[r2SCAN] Pd-for-Cu substitution at the Σ5 (310)[001] STGB of θ-CuAl2, substituting for Cu 2.0 Å from the boundary plane, one solute atom per 0.91 nm² (remark: not checked against measurements): energy of the segregated solute minus that of the solute on a substitutional site in bulk CuAl2 = -0.02 eV
[r2SCAN] θ-CuAl2(001) (Al-terminated)/α-quartz SiO2(0001) (O-terminated) CSL interface with Mo in place of Cu, substituting for Cu 2.2 Å from the interface plane, one solute atom per 1.08 nm², matched at 3:5 surface cells, rotated by 15°, SiO2 strained by 3.5% and -0.4% (remark: not checked against measurements; an idealized interface, with no sites tried inside the SiO2; the partner has distorted): energy of the segregated solute minus that of the solute on a substitutional site in bulk CuAl2 = -0.26 eV
[RPBE] Al substituting for Cu at the coincidence interface of Al-terminated θ-CuAl2(001) with Ta-terminated WC-type TaN(0001), one antisite atom per 1.08 nm², matched at 3:15 surface cells, rotated by 15°, TaN strained by 0.1% and -3.7% (remark: not checked against measurements; an idealized interface, with no sites tried inside the TaN): E_seg,min (from a substitutional site in bulk CuAl2, negative if bound) = -0.43 eV
[r2SCAN] Ru substituting for Al at the coincidence interface of Al-terminated θ-CuAl2(001) with Ti(0001), substituting on the most open Al site, one solute atom per 1.08 nm², matched at 3:15 surface cells, rotated by 15°, Ti strained by 0.1% and -3.6% (remark: not checked against measurements; an idealized interface, with no sites tried inside the Ti; the partner has distorted; the host has moments that may be an artifact; the interface was relaxed in a higher electronic state): energy of the segregated solute minus that of the solute on a substitutional site in bulk CuAl2 = -0.58 eV
[r2SCAN+rVV10] Ti substituting for Al at the coincidence interface of Al-terminated θ-CuAl2(001) with two sheets of graphene, substituting on the most compressed Al site, one solute atom per 1.08 nm², matched at 3:20 surface cells, rotated by 15°, graphene strained by 3.5% and -0.4% (remark: not checked against measurements; an idealized interface, with no sites tried inside the graphene): energy of the segregated solute minus that of the solute on a substitutional site in bulk CuAl2 = 0.24 eV
[PBEsol] Sn on Cu sites at the coincidence-matched interface of TiN(001) with Al-terminated θ-CuAl2(001), one solute atom per 0.72 nm², matched at 1:4 surface cells, rotated by 0°, TiN strained by 0.3% and 0.3% (remark: not checked against measurements; an idealized interface, with no sites tried inside the TiN; the solute relaxes over 1 Å off that site): E_seg,min (from a substitutional site in bulk CuAl2, negative if bound) = 0.11 eV